formula & case & method & remark & log10 reaction rate (s⁻¹ per free site, from the gas, 1 Torr, 100 °C) & log10 reaction rate (s⁻¹ per free site, from the gas, 1 Torr, 200 °C) & log10 reaction rate (s⁻¹ per free site, from the gas, 1 Torr, 300 °C) & log10 reaction rate (s⁻¹ per free site, from the gas, 1 Torr, 400 °C) & log_10 k(100 °C) for barrier crossing by the adsorbed reactant (k in s⁻¹) & log_10 k(200 °C) for barrier crossing by the adsorbed reactant (k in s⁻¹) \\
\hline
SiO2 (amorphous, OH coverage 4.1 nm⁻²) & reaction (O)2SiHCl* + H2O → (O)2SiH(OH)* + HCl (co-reactant's ligand exchange; following O-H* + SiHCl3 → O-SiHCl2* + HCl and then O-H* + O-SiHCl2* → (O)2SiHCl* + HCl; the grafted Si is bonded to two O of the surface), 1.45 nm² supercell & transition-state theory on RPBE//r2SCAN+rVV10 & r2SCAN+rVV10 missed its lab check on barriers; one patch of a glass that a learned potential made; the saddle may be that of another motion & -10.4 & -8.1 & -6.5 & -5.4 & -3.6 & -0.7 \\